{"formula": "isolated Ga⁰–Mo⁰ atom pair", "case": "collision treated classically, repulsive wall only, lowest state found, as a function of relative translational energy", "xc": "scalar-relativistic LDA", "remark": "not checked against measurements", "diffusion cross section at 100 eV [Å²]": 4.21, "diffusion cross section at 300 eV [Å²]": 2.62, "diffusion cross section at 1000 eV [Å²]": 1.43, "diffusion cross section at 3000 eV [Å²]": 0.775}
{"formula": "an isolated pair of neutral Hg and Pb atoms", "case": "lowest electronic state found, classical scattering by the repulsive part of the potential, by centre-of-mass energy", "xc": "scalar-relativistic Hartree-Fock", "remark": "not checked against measurements", "diffusion cross section at 100 eV [Å²]": 6.38, "diffusion cross section at 300 eV [Å²]": 4.25, "diffusion cross section at 1000 eV [Å²]": 2.49, "diffusion cross section at 3000 eV [Å²]": 1.43}
{"formula": "isolated As⁰–Ru⁰ atom pair", "case": "collision treated classically, repulsive wall only, lowest state found, as a function of relative translational energy", "xc": "scalar-relativistic ωB97M-V", "remark": "not checked against measurements", "diffusion cross section at 100 eV [Å²]": 4.38, "diffusion cross section at 300 eV [Å²]": 2.83, "diffusion cross section at 1000 eV [Å²]": 1.53, "diffusion cross section at 3000 eV [Å²]": 0.816}
{"formula": "isolated Pd⁰–Ta⁰ atom pair", "case": "collision treated classically, repulsive wall only, lowest state found, as a function of relative translational energy", "xc": "scalar-relativistic r2SCAN", "remark": "not checked against measurements", "diffusion cross section at 100 eV [Å²]": 4.84, "diffusion cross section at 300 eV [Å²]": 3.26, "diffusion cross section at 1000 eV [Å²]": 1.95, "diffusion cross section at 3000 eV [Å²]": 1.11}
{"formula": "isolated N⁰–Te⁰ atom pair", "case": "collision treated classically, repulsive wall only, lowest state found, as a function of relative translational energy", "xc": "scalar-relativistic PBE0", "remark": "not checked against measurements", "diffusion cross section at 100 eV [Å²]": 3.10, "diffusion cross section at 300 eV [Å²]": 1.78, "diffusion cross section at 1000 eV [Å²]": 0.856, "diffusion cross section at 3000 eV [Å²]": 0.379}
{"formula": "isolated Ni⁰–W⁰ atom pair", "case": "collision treated classically, repulsive wall only, lowest state found, as a function of relative translational energy", "xc": "scalar-relativistic PBE0", "remark": "not checked against measurements", "diffusion cross section at 100 eV [Å²]": 3.99, "diffusion cross section at 300 eV [Å²]": 2.64, "diffusion cross section at 1000 eV [Å²]": 1.56, "diffusion cross section at 3000 eV [Å²]": 0.880}
{"formula": "isolated Cs⁰–Au⁰ atom pair", "case": "collision treated classically, repulsive wall only, lowest state found, as a function of relative translational energy", "xc": "scalar-relativistic CCSD(T)", "remark": "not checked against measurements", "diffusion cross section at 100 eV [Å²]": 5.92, "diffusion cross section at 300 eV [Å²]": 3.94}
{"formula": "isolated Kr⁰–Te⁰ atom pair", "case": "collision treated classically, repulsive wall only, lowest state found, as a function of relative translational energy", "xc": "scalar-relativistic LDA", "remark": "not checked against measurements", "diffusion cross section at 100 eV [Å²]": 5.39, "diffusion cross section at 300 eV [Å²]": 3.32, "diffusion cross section at 1000 eV [Å²]": 1.82, "diffusion cross section at 3000 eV [Å²]": 0.951}
{"formula": "an isolated pair of neutral Zr atoms", "case": "lowest electronic state found, classical scattering by the repulsive part of the potential, by centre-of-mass energy", "xc": "scalar-relativistic r2SCAN", "remark": "not checked against measurements", "diffusion cross section at 100 eV [Å²]": 4.74, "diffusion cross section at 300 eV [Å²]": 3.07, "diffusion cross section at 1000 eV [Å²]": 1.68, "diffusion cross section at 3000 eV [Å²]": 0.868}
{"formula": "isolated Ga⁰–Ru⁰ atom pair", "case": "collision treated classically, repulsive wall only, lowest state found, as a function of relative translational energy", "xc": "scalar-relativistic PBE0", "remark": "not checked against measurements", "diffusion cross section at 100 eV [Å²]": 4.23, "diffusion cross section at 300 eV [Å²]": 2.66, "diffusion cross section at 1000 eV [Å²]": 1.45, "diffusion cross section at 3000 eV [Å²]": 0.790}
{"formula": "isolated Ar⁰–Zn⁰ atom pair", "case": "collision treated classically, repulsive wall only, lowest state found, as a function of relative translational energy", "xc": "scalar-relativistic MP2", "remark": "not checked against measurements", "diffusion cross section at 100 eV [Å²]": 3.37, "diffusion cross section at 300 eV [Å²]": 1.93, "diffusion cross section at 1000 eV [Å²]": 1.01, "diffusion cross section at 3000 eV [Å²]": 0.488}
{"formula": "an isolated pair of neutral Y and Pd atoms", "case": "lowest electronic state found, classical scattering by the repulsive part of the potential, by centre-of-mass energy", "xc": "scalar-relativistic CCSD(T)", "remark": "not checked against measurements", "diffusion cross section at 100 eV [Å²]": 4.59, "diffusion cross section at 300 eV [Å²]": 3.03, "diffusion cross section at 1000 eV [Å²]": 1.76, "diffusion cross section at 3000 eV [Å²]": 0.929}